{"formula": "the gas-phase protolysis MoH2Cp2 + HCOOH → MoH(HCOO)Cp2 + H2", "xc": "ωB97M-V//ωB97X-D3(BJ)", "quantum tunnelling correction factor at 100 °C from the Eckart model for the highest transition state": 1.2, "quantum tunnelling correction factor at 200 °C from the Eckart model for the highest transition state": 1.1, "quantum tunnelling correction factor at 300 °C from the Eckart model for the highest transition state": 1.1, "quantum tunnelling correction factor at 400 °C from the Eckart model for the highest transition state": 1.1}